First-principles data

According to CCSD(T)//PBE0-D3(BJ), the gas-phase reaction Ta(nPr)Cl4 → TaHCl4 + propene (remark: not checked against measurements) has a ΔH_rxn at 298 K of 112.3 kJ mol⁻¹.
At the ωB97M(2)//PBE0-D3(BJ) level, the gas-phase reaction In(OEt)3 + H2O → In(OH)(OEt)2 + EtOH (remark: not checked against measurements) shows a ΔH_rxn at 298 K of 2.0 kJ mol⁻¹.
According to ωB97M(2)//PBE0-D3(BJ), the gas-phase reaction Al(CH3CH2CH2CH2)(CH3)2 → AlH(CH3)2 + CH3CH2CHCH2 (remark: the same calculation in ωB97M-V missed its lab check) has a Δ_rH(298 K) of 116.0 kJ mol⁻¹.
At the CCSD(T)//PBE0-D3(BJ) level, the gas-phase reaction Hf(NHEt)(NMe2)3 → Hf(NH2)(NMe2)3 + C2H4 (remark: not checked against measurements) shows a ΔH_rxn at 298 K of 63.3 kJ mol⁻¹.
According to r2SCAN-D4//PBE0-D3(BJ), the gas-phase reaction Si(nPr)(OMe)3 + NH3 → Si(NH2)(OMe)3 + C3H8 has a ΔH_rxn at 298 K of -67.3 kJ mol⁻¹.
According to ωB97M-V//ωB97X-D3(BJ), the gas-phase oxidative addition CoCp(CO) + SiH2Cl2 → Co(SiH2Cl)CpCl(CO) (remark: this method missed its lab check on transition metals' reaction enthalpies) has a Δ_rH(298 K) of -35.0 kJ mol⁻¹, a ΔG of reaction at 100 °C and 1 bar of 37.6 kJ mol⁻¹, a ΔG of reaction at 200 °C and 1 bar of 57.4 kJ mol⁻¹, a ΔG of reaction at 300 °C and 1 bar of 77.1 kJ mol⁻¹ and a ΔG of reaction at 400 °C and 1 bar of 96.7 kJ mol⁻¹.
At the PBE0-D3(BJ) level, the gas-phase reaction SnH2 → Sn + H2 (remark: not checked against measurements; spin-orbit coupling is treated only roughly) shows a ΔH_rxn at 298 K of 60.4 kJ mol⁻¹ and a ΔrS(298 K, 1 bar) of 69 J/(mol K).
According to r2SCAN-D4//ωB97X-D3(BJ), the gas-phase protolysis Ir(acac)(CO)2 + N2H4 → Ir(NH2NH)(CO)2 + Hacac (Hacac: acetylacetone (enol), acac: acetylacetonate) (remark: the same calculation in ωB97M-V missed its lab check on transition metals' reaction enthalpies) has a Δ_rH(298 K) of 69.6 kJ mol⁻¹.
At the PBE0-D3(BJ) level, the gas-phase reaction InEt2(hmds) + NH3 → InEt2(NH2) + SiMe3(NHSiMe3) (hmds: bis(trimethylsilyl)amido) (remark: not checked against measurements) shows a ΔH_rxn at 298 K of 26.2 kJ mol⁻¹ and a ΔrS(298 K, 1 bar) of 45 J/(mol K).
At the PBE0-D3(BJ)//ωB97X-D3(BJ) level, the gas-phase reaction MoOF4 + SiH3NHSiH3 → Mo(N(SiH3)2)(OH)F4 (second reactant: a molecular model of an imide bridge; surface modeled: silicon nitride) (remark: not checked against measurements) shows a Δ_rH(298 K) of 52.8 kJ mol⁻¹.
At the CCSD(T)//PBE0-D3(BJ) level, the gas-phase reaction Al(CH3)F2 → AlF + CH3F (remark: not checked against measurements) shows a Δ_rH(298 K) of 337.7 kJ mol⁻¹.
At the ωB97M(2)//PBE0-D3(BJ) level, the gas-phase reaction AlH2(CH2CHCH2) → AlH + CH3CHCH2 (remark: the same calculation in ωB97M-V missed its lab check) shows a Δ_rH(298 K) of 126.6 kJ mol⁻¹.
At the r2SCAN-D4//PBE0-D3(BJ) level, the gas-phase reaction Mg(NEtMe)2 + NH3 → Mg(NH2)(NEtMe) + HNEtMe (remark: not checked against measurements) shows a ΔH_rxn at 298 K of 0.7 kJ mol⁻¹.
At the PW6B95-D3(BJ)//ωB97X-D3(BJ) level, the gas-phase reaction Ru(EtCp)2 + SiH(NH2)3 → RuH(EtCp) + Si(NH2)3(cyclo[C(CH2CH3)CHCHCHCH]) (second reactant: a molecular model of a hydride on nitride; surface modeled: silicon nitride) (remark: not checked against measurements) shows a Δ_rH(298 K) of 365.3 kJ mol⁻¹.
According to RPBE//PBE0-D3(BJ), the gas-phase reaction cyclo[CH2CH2CH2CH2CH2CH2] → cyclo[CH2CH2CH2CH2CHCH] + H2 (remark: not checked against measurements) has a Δ_rH(298 K) of 97.6 kJ mol⁻¹.
According to ωB97M-V//ωB97X-D3(BJ), the gas-phase metathesis HfCl4 + Al(N(CH3)2)3 → Hf(N(CH3)2)Cl3 + Al(N(CH3)2)2Cl (remark: not checked against measurements) has a Δ_rH(298 K) of -18.3 kJ mol⁻¹, a ΔG of reaction at 100 °C and 1 bar of -31.2 kJ mol⁻¹, a ΔG of reaction at 200 °C and 1 bar of -34.4 kJ mol⁻¹, a ΔG of reaction at 300 °C and 1 bar of -37.5 kJ mol⁻¹ and a ΔG of reaction at 400 °C and 1 bar of -40.6 kJ mol⁻¹.